Relaxed structures from a DFT study of interstitial O near the interface of SiO2 on the polar faces of GaN

They can include metastable forms and reference structures, such as a clean host or a free molecule. Learned potentials proposed many of the starting structures, and made any amorphous part.

A periodic cell (Ga158H12N150O147Si66, charge +1, net moment 1 μB), relaxed in HSE06:
533
Lattice="11.0371 11.4701 0 -11.9201 11.4701 0 0.483 -0.349 25.1699" pbc="T T T"
N -9.167 8.859 0.441
N 2.314 8.859 0.443
N -3.008 7.209 0.512
N -3.453 18.684 0.513
N -6.877 11.124 0.609
N 4.603 11.126 0.614
N -2.086 4.194 0.707
N 3.232 5.745 0.721
N 0.129 6.491 0.726
N -6.057 8.023 0.69
N 5.419 8.022 0.696
N -2.529 15.663 0.708
N 5.817 16.361 0.748
N 2.792 17.213 0.718
N -0.312 17.959 0.723
N -0.758 9.573 0.833
N -5.664 16.361 0.753
N -1.202 21.047 0.83
N -1.158 1.201 0.912
N 1.017 3.48 0.853
N -3.749 10.363 0.861
N 7.728 10.365 0.856
N -10.022 11.943 0.854
N 1.462 11.942 0.852
N -1.597 12.666 0.91
N -4.716 13.405 0.904
N 6.765 13.406 0.906
N 0.58 14.946 0.851
N -7.802 14.201 0.968
N 3.68 14.199 0.969
Ga -7.395 9.358 1.215
Ga 4.08 9.361 1.218
Ga -1.654 19.218 1.245
Ga -3.455 5.442 1.265
Ga 1.889 7.075 1.266
Ga -1.215 7.745 1.256
Ga -4.269 8.554 1.321
Ga 7.206 8.56 1.319
Ga -10.44 10.101 1.314
Ga 1.041 10.099 1.315
Ga -3.898 16.913 1.258
Ga 1.451 18.542 1.26
Ga -2.493 2.445 1.439
Ga 2.77 4.005 1.43
Ga -0.346 4.751 1.367
Ga 5.004 6.213 1.37
Ga -5.156 11.59 1.385
Ga 6.324 11.596 1.39
Ga -8.193 12.361 1.35
Ga 3.288 12.363 1.358
Ga -2.933 13.907 1.429
Ga 2.335 15.474 1.431
Ga -0.784 16.218 1.356
Ga 4.567 17.683 1.367
Ga 0.57 1.716 1.499
Ga -2.013 10.897 1.496
Ga 9.463 10.902 1.493
Ga 0.132 13.181 1.495
Ga -6.035 14.665 1.523
Ga 5.448 14.667 1.524
N -1.218 7.784 3.247
N -7.376 9.327 3.217
N 4.098 9.328 3.22
N 1.47 18.526 3.244
N -1.656 19.257 3.24
N -0.323 4.734 3.325
N -3.409 5.505 3.256
N -6.481 6.265 3.309
N 4.992 6.265 3.316
N 1.906 7.058 3.251
N -4.278 8.543 3.277
N 7.198 8.547 3.276
N -10.446 10.08 3.277
N 1.032 10.078 3.281
N -5.16 11.596 3.344
N -8.234 12.367 3.33
N 3.246 12.368 3.337
N -0.758 16.202 3.317
N -3.85 16.975 3.263
N 0.591 1.689 3.421
N -2.518 2.448 3.392
N 2.772 3.987 3.364
N -2.051 10.853 3.421
N 9.426 10.856 3.419
N 6.318 11.599 3.351
N 0.151 13.155 3.418
N -2.957 13.913 3.385
N -6.045 14.669 3.441
N 5.437 14.671 3.438
N 2.338 15.456 3.366
Ga 3.216 5.778 3.939
Ga 0.128 6.532 3.904
Ga -2.962 7.269 3.933
Ga -6.054 8.058 3.914
Ga 5.42 8.064 3.909
Ga -9.118 8.825 3.919
Ga 2.357 8.825 3.931
Ga -0.726 9.547 3.944
Ga -2.525 15.71 3.936
Ga 2.788 17.249 3.937
Ga -0.305 18.003 3.886
Ga -3.4 18.752 3.91
Ga -1.166 21.025 3.935
Ga -1.182 1.182 4.021
Ga 1.007 3.485 3.997
Ga -2.094 4.251 3.962
Ga -5.152 5.007 3.973
Ga -3.834 10.32 3.965
Ga 7.644 10.327 3.966
Ga -6.926 11.086 3.954
Ga 4.552 11.086 3.96
Ga -10.001 11.857 3.958
Ga 1.479 11.853 3.961
Ga -1.62 12.645 4.019
Ga -4.718 13.371 3.993
Ga 6.759 13.381 4.006
Ga -7.839 14.156 3.987
Ga 3.654 14.157 3.997
Ga 0.575 14.949 3.986
Ga -5.601 16.475 3.96
N 1.01 3.47 5.931
N -2.095 4.251 5.914
N -5.16 5.007 5.921
N 3.231 5.765 5.887
N 0.138 6.528 5.88
N -2.961 7.281 5.898
N -6.04 8.055 5.888
N 5.436 8.06 5.883
N -9.114 8.835 5.883
N 2.363 8.831 5.897
N -0.719 9.562 5.899
N -3.833 10.328 5.924
N 7.646 10.324 5.926
N -6.921 11.096 5.921
N 4.555 11.089 5.927
N -10.017 11.858 5.913
N 1.463 11.855 5.917
N -4.73 13.383 5.928
N 6.745 13.389 5.942
N -7.845 14.167 5.937
N 3.65 14.165 5.948
N 0.574 14.934 5.919
N -2.522 15.711 5.905
N -5.599 16.476 5.934
N 2.802 17.238 5.885
N -0.297 18 5.863
N -3.397 18.766 5.893
N -1.159 21.037 5.891
N -1.182 1.169 5.97
N -1.624 12.641 5.971
Ga -3.828 16.99 6.447
Ga -0.32 4.738 6.531
Ga 4.976 6.291 6.533
Ga 1.913 7.043 6.507
Ga -1.198 7.796 6.533
Ga -2.053 10.821 6.537
Ga 9.426 10.826 6.535
Ga -8.261 12.365 6.545
Ga 3.219 12.366 6.548
Ga -2.975 13.917 6.523
Ga 8.508 13.929 6.532
Ga -6.063 14.662 6.506
Ga 5.431 14.692 6.545
Ga 2.329 15.469 6.541
Ga -0.739 16.211 6.504
Ga 1.487 18.515 6.487
Ga -1.619 19.273 6.511
Ga 0.604 1.68 6.56
Ga 2.76 4 6.561
Ga -3.413 5.514 6.586
Ga -6.478 6.276 6.558
Ga -4.278 8.55 6.56
Ga 7.187 8.557 6.559
Ga -7.351 9.314 6.56
Ga 4.122 9.313 6.578
Ga -10.447 10.087 6.557
Ga 1.026 10.084 6.571
Ga -5.153 11.6 6.563
Ga 6.323 11.605 6.559
Ga 0.166 13.146 6.558
N 1.943 7.046 8.44
N -6.073 14.673 8.446
N -0.752 16.199 8.45
N 1.509 18.52 8.416
N 0.617 1.674 8.52
N 2.738 4.015 8.511
N -0.323 4.718 8.477
N -6.471 6.273 8.521
N 5.007 6.272 8.489
N -1.204 7.803 8.488
N 7.198 8.538 8.535
N -4.268 8.561 8.526
N -7.334 9.315 8.537
N -10.445 10.092 8.533
N 1.026 10.095 8.548
N -2.035 10.818 8.489
N 9.443 10.807 8.488
N -5.144 11.621 8.525
N 6.332 11.605 8.516
N -8.269 12.369 8.496
N 3.21 12.369 8.5
N 0.172 13.145 8.518
N -3.009 13.942 8.46
N 8.49 13.926 8.46
N 5.417 14.699 8.492
N 2.295 15.484 8.483
O -3.805 17.003 8.464
N -1.627 19.27 8.467
N -3.433 5.512 8.551
N 4.149 9.299 8.56
Ga 0.167 6.524 9.002
Ga -1.644 12.643 9.007
Ga 9.835 12.648 9.005
Ga 3.626 14.196 9.046
Ga -5.647 16.424 9.05
Ga -0.247 17.999 8.989
Ga -2.095 4.224 9.125
Ga 2.344 8.801 9.145
Ga -6.924 11.13 9.112
Ga 4.554 11.128 9.117
Ga 6.733 13.418 9.12
Ga -7.866 14.185 9.073
Ga -2.454 15.643 9.122
Ga 1.912 20.269 9.126
Ga 0.987 3.465 9.193
Ga 3.231 5.78 9.19
Ga -2.956 7.287 9.19
Ga -6.001 8.024 9.193
Ga 5.467 7.995 9.247
Ga -0.721 9.547 9.203
Ga -3.796 10.343 9.155
Ga 7.68 10.351 9.16
Ga -10.008 11.867 9.21
Ga 1.475 11.866 9.223
Ga -4.767 13.427 9.152
Ga 0.569 14.929 9.175
Ga 5.837 16.455 9.23
Ga 2.797 17.245 9.161
Ga -3.353 18.855 9.197
Ga -1.146 21.033 9.192
N 0.206 6.529 10.87
N -1.695 12.679 10.882
N 9.794 12.661 10.88
N 3.563 14.231 10.927
N -5.3 16.628 10.86
N -0.175 18.007 10.855
N -7.96 14.173 10.954
N -2.464 15.689 11.028
N -2.116 4.209 11.063
N 3.21 5.796 11.118
N -9.087 8.807 11.076
N 2.375 8.819 11.094
N -3.731 10.374 11.101
N 7.748 10.373 11.104
N -6.942 11.144 11.094
N 4.539 11.163 11.094
N -4.82 13.448 11.105
N 6.69 13.426 11.067
N 2.812 17.24 11.082
N -3.303 18.84 11.135
N 0.904 3.437 11.224
N -2.968 7.276 11.168
N -5.978 8.048 11.212
N -0.689 9.498 11.241
N 0.496 14.902 11.196
N 5.785 16.425 11.243
N -1.097 20.99 11.229
N 5.474 8.046 11.274
N -10.016 11.863 11.265
N 1.489 11.885 11.282
Ga -7.33 9.334 11.455
Ga 4.129 9.367 11.484
Ga -0.378 4.849 11.616
Ga -0.732 16.331 11.607
Ga 0.429 1.579 11.698
Ga -1.14 7.609 11.669
Ga -1.939 10.923 11.666
Ga 9.545 10.919 11.668
Ga -5.114 11.617 11.683
Ga 6.362 11.636 11.69
Ga -8.226 12.458 11.726
Ga 3.311 12.528 11.725
Ga -0.005 13.054 11.687
Ga -3.008 13.915 11.659
Ga 8.482 13.89 11.65
Ga 5.288 14.589 11.709
Ga -3.669 17.036 11.697
Ga -1.481 19.123 11.661
Ga 2.73 4.001 11.787
Ga -3.453 5.453 11.761
Ga 1.857 7.025 11.777
Ga 2.312 15.473 11.774
Ga 1.5 18.479 11.77
Ga -4.201 8.624 11.876
Ga 7.277 8.632 11.884
Ga -10.364 10.037 11.911
Ga 1.09 10.046 11.927
Ga -6.3 14.412 11.911
N -6.118 16.306 11.892
Ga 4.491 17.738 11.955
Ga 4.734 6.413 12.21
O -1.285 17.533 13.042
O -0.862 6.044 13.068
O -0.975 11.816 13.166
O 10.511 11.815 13.174
O 4.425 13.517 13.188
H 2.816 3.981 13.319
H 1.686 6.972 13.3
O -7.177 13.392 13.287
H 2.316 15.427 13.303
H 1.247 18.409 13.278
O -5.283 11.333 13.427
O 6.192 11.275 13.419
O -2.977 13.49 13.414
O 8.489 13.462 13.409
O -3.308 5.32 13.55
O -3.722 16.801 13.478
O 7.434 8.939 13.67
O -4.084 8.97 13.662
O -9.994 9.765 13.654
O 1.44 9.751 13.671
O 4.331 17.866 13.775
O 4.596 6.779 13.969
Si -2.107 12.416 14.237
Si 9.369 12.407 14.241
Si -2.324 17.059 14.225
Si -1.897 5.587 14.254
Si -4.421 10.381 14.387
Si 7.074 10.352 14.391
O 8.49 11.128 14.723
O -3.001 11.15 14.727
Si 4.481 13.873 14.799
O 3.57 10.501 14.94
Si -7.056 13.841 14.877
O -5.976 15.078 14.893
O 5.591 15.07 14.894
O -1.798 15.723 14.93
O 2.683 19.528 14.938
O -1.38 4.258 14.987
Si -9.117 9.48 14.962
Si 2.255 9.538 15.03
O -7.951 10.616 15.006
Si 3.473 18.131 15.119
O -1.896 6.833 15.288
Si 3.735 6.761 15.328
O 2.748 8.029 15.309
O 3.028 14.364 15.308
O 2.369 16.936 15.308
O -2.359 18.285 15.271
O 2.801 5.425 15.375
O -1.348 13.162 15.448
O -8.502 14.316 15.398
O -0.929 1.686 15.462
O 0.925 3.504 15.733
O -5.388 10.239 15.69
O 6.11 10.234 15.698
O 4.918 12.619 15.7
O 0.508 14.991 15.683
O -6.525 12.645 15.803
Si -1.057 14.686 15.922
Si 2.03 15.481 15.924
Si -0.64 3.204 15.959
Si 2.438 3.985 16.001
O -4.118 5.791 16.046
Si -6.755 11.049 16.012
Si 4.72 11.029 15.96
O -4.65 17.318 15.979
Si 6.306 15.745 16.187
Si -5.238 15.793 16.162
O 1.392 9.937 16.318
O 1.032 21.028 16.294
Si -3.483 18.393 16.419
O -6.703 6.76 16.528
Si -2.988 6.911 16.466
O 4.649 6.825 16.7
O -3.347 8.475 16.723
O 8.134 8.501 16.656
O 7.415 14.716 16.738
O -4.088 14.798 16.694
O -1.091 9.895 16.869
O -1.472 21.309 16.867
O -6.376 15.929 17.306
O 5.148 15.89 17.311
O -1.632 14.828 17.443
O -1.181 3.327 17.494
Si -2.542 9.636 17.534
Si 8.969 9.621 17.496
Si 0.388 9.701 17.532
O -7.234 10.767 17.525
O 4.218 10.784 17.476
O 2.17 15.563 17.506
Si 0.004 21.042 17.512
O 2.582 4.082 17.58
O -3.5 10.923 17.716
O 8.066 10.948 17.693
O -2.895 17.89 17.836
Si 5.192 5.915 17.946
O -2.382 6.422 17.882
Si 4.804 17.385 17.853
Si -3.158 14.669 18.024
Si -2.704 3.169 18.079
O 0.533 8.234 18.243
O 0.056 19.619 18.304
O -10.622 10.776 18.532
O 0.735 10.863 18.613
O -4.902 6.405 18.685
O 6.548 6.394 18.737
O -3.395 13.272 18.774
O 8.103 13.256 18.858
Si 2.282 16.316 18.912
O 3.591 17.277 18.907
Si 2.667 4.842 18.984
O 4.023 5.734 19.038
O 9.315 9.156 19.012
Si -7.093 11.299 19.048
Si 4.394 11.283 19.007
Si -3.982 11.789 19.011
Si 7.521 11.76 19.003
O -3.167 4.332 19.117
Si -3.375 5.94 19.073
O -2.113 9.245 19.053
O 5.931 11.746 19.143
O -3.61 15.801 19.101
Si -3.832 17.407 19.068
O 1.4 5.832 19.179
O -5.566 11.783 19.211
O 0.986 17.244 19.185
O -8.007 12.625 19.267
O 3.484 12.603 19.265
Si 0.948 7.345 19.545
Si 0.531 18.743 19.585
O 2.751 3.626 20.024
O 3.989 10.045 19.995
O -7.511 10.059 20.028
O 2.438 15.11 19.952
Si -10.784 11.282 20.07
O 2.231 8.055 20.217
Si 0.683 11.354 20.154
O 1.822 19.469 20.227
O 1.601 1.336 20.337
O 8.085 11.033 20.343
Si -8.862 13.542 20.31
Si 2.665 13.557 20.298
Si -2.096 10.138 20.413
Si 9.374 10.069 20.355
O -3.372 11.116 20.357
O 1.179 12.878 20.375
O -3.327 18.059 20.446
O -2.913 6.611 20.457
O 10.629 11.074 20.469
O -0.301 7.211 20.592
O -0.836 11.123 20.639
O -0.702 18.588 20.647
Si -8.652 9.339 20.937
Si 2.84 9.37 20.93
O -9.885 10.375 21.05
O 1.651 10.453 21.071
Si -1.752 7.384 21.28
Si -2.166 18.81 21.287
O -2.094 8.954 21.497
O -2.475 20.39 21.471
O 3.548 13.662 21.645
O -7.973 13.643 21.655
O -6.563 11.517 22.346
O 4.917 11.516 22.349
O 3.239 8.911 22.444
O -8.251 8.908 22.456
O -1.826 6.767 22.804
Si -7.091 12.952 22.799
Si 4.403 12.958 22.8
O -2.273 18.214 22.815
O -5.753 8.962 23.412
O 5.731 8.966 23.424
O 4.941 4.503 23.501
O -0.41 4.61 23.55
O 1.137 7.651 23.527
O 4.497 15.961 23.502
O 0.682 19.122 23.535
O -1.682 2.243 23.625
O -3.099 4.431 23.65
O 2.344 5.047 23.57
O -5.885 13.726 23.565
O -2.124 13.703 23.631
O 5.611 13.724 23.57
O -0.851 16.069 23.553
O 1.903 16.518 23.565
O 1.127 1.185 23.748
O -4.5 6.564 23.657
O 6.978 6.569 23.663
O 0.688 12.647 23.746
O -3.546 15.885 23.651
O 4.278 6.927 23.817
O 8.324 8.638 23.847
Si 2.312 8.697 23.776
O -1.562 10.642 23.849
Ga -5.867 10.702 23.779
Ga 5.613 10.707 23.785
O 9.918 10.654 23.844
O -4.122 11.22 23.828
O 7.358 11.225 23.824
O 3.842 18.39 23.814
Si 1.857 20.168 23.785
Ga 0.781 5.902 23.933
Si -2.944 7.043 23.939
O -3.17 8.63 23.864
O -9.808 10.204 23.883
O 1.687 10.203 23.882
O 3.263 12.529 23.944
Ga 0.338 17.368 23.927
Si -3.389 18.522 23.941
O -8.217 12.515 23.952
Ga -5.309 15.48 23.961
Ga 6.176 15.484 23.961
Ga -0.618 0.897 24.104
Si -1.672 3.779 24.053
Si 3.79 5.395 24.093
Si -5.732 7.564 24.089
Si 5.743 7.565 24.095
Ga -1.056 12.355 24.101
Si -2.116 15.241 24.052
Si 3.351 16.861 24.09
Si -3.027 10.163 24.264
Si 8.454 10.171 24.257
Si -9.596 11.752 24.266
Si 1.892 11.753 24.262
H 1.506 3.075 25.001
H -0.333 9.345 24.988
H -4.263 13.02 25.05
H 1.073 14.54 25
H -0.776 20.822 24.985
H 7.22 13.022 25.051
H -7.237 13.866 25.124
H 4.243 13.864 25.124
